Calculated properties

Calculations on the reaction Co(tmeda)Cl2(g) + H2O2(g) → Co(s) + tmeda(g) + O2(g) + 2 HCl(g) (tmeda: tetramethylethylenediamine) with r2SCAN+rVV10//rev-vdW-DF2 (remark: this method missed its lab check, putting depositions too far uphill) yield an electronic energy change of the reaction, ΔE of 2.82 eV, a reaction Gibbs energy at 200 °C with all gaseous species at partial pressures of 1 bar of 1.24 eV, a reaction Gibbs energy at 300 °C with all gaseous species at partial pressures of 1 bar of 0.97 eV and a reaction Gibbs energy at 400 °C with all gaseous species at partial pressures of 1 bar of 0.71 eV.